Simulation summary

| Formula | System | Theory | Remark | Result |
|---|---|---|---|---|
| surface reaction Si₃H₈* → SiH₃SiH₂SiH₂* + H* on the silicon-terminated (111) face of C54-phase TiSi₂ at an initial CH₃ coverage of 10.3 per nm² | periodic surface cell of 1.36 square nanometres | harmonic transition-state theory on optB88-vdW//rev-vdW-DF2 | the same calculation in rev-vdW-DF2 missed its lab check on clean surfaces' barriers; the surface itself rearranges; it may split as it lands; the layer has a lower arrangement that the search missed; the layer rearranges into a lower form than its reference; may include a further rebuilding of the surface; the barrier may be too low, as DFT didn't follow the whole path | log10 of the forward rate constant in s⁻¹ (200 °C) -7.4; log10 of the forward rate constant in s⁻¹ (300 °C) -4.0; log10 of the forward rate constant in s⁻¹ (400 °C) -1.6 |
| ring opening of adsorbed cyclo[C(CHCH)CCCHCH] to adsorbed CHCHCCHCHCC on Al-terminated NiAl(100) | - | harmonic transition-state theory on RPBE//rev-vdW-DF2 | - | log10 of the forward rate constant in s⁻¹ (200 °C) -8.3; log10 of the forward rate constant in s⁻¹ (300 °C) -4.6; log10 of the forward rate constant in s⁻¹ (400 °C) -1.9; log10 of the backward rate constant in s⁻¹ (300 °C) 1.0 |
| Ru(acac)2(CO)₂* → Ru(acac)(CO)₂* + acac* on Ru(0001) with 5.7 NH nm⁻² preadsorbed | 1.59 nm² cell, acac: acetylacetonate | harmonic transition-state theory on RPBE//rev-vdW-DF2 | DFT didn't follow the whole path; may be too fast, as any rise to the separated fragments isn't counted; the reactant is unbound in this method, so this means little | log10 of the forward rate constant in s⁻¹ (200 °C) 6.4; log10 of the forward rate constant in s⁻¹ (300 °C) 7.7; log10 of the forward rate constant in s⁻¹ (400 °C) 8.6 |
| reaction Al(CH3)3* → Al(CH3)2* + CH3* on Al-terminated RuAl(100) precovered with 2.5 Me-amd per nm² | 1.61 nm² cell, Me-amd: N,N'-dimethylacetamidinate | harmonic transition-state theory on RPBE//rev-vdW-DF2 | the layer rearranges into a higher form than its reference, and a lower one may exist; the reactant is unbound in this method, so this means little | log10 of the forward rate constant in s⁻¹ (200 °C) 4.0; log10 of the forward rate constant in s⁻¹ (300 °C) 5.6; log10 of the forward rate constant in s⁻¹ (400 °C) 6.7 |